First-principles data

amorphous In-Zn oxide (In:Zn = 2:1) by r²SCAN (remark: a learned potential made the glass) => percentage of 3-coordinated Zn 1 %, percentage of 4-coordinated Zn 75 %, percentage of 5-coordinated Zn 24 %
amorphous quaternary In-Sn-Zn-O oxide, In:Sn:Zn = 3:1:2 by atom count by r²SCAN (remark: a learned potential made the glass; not checked against measurements) => percentage of 3-coordinated Zn 3 %, percentage of 4-coordinated Zn 61 %, percentage of 5-coordinated Zn 33 %, percentage of 6-coordinated Zn 2 %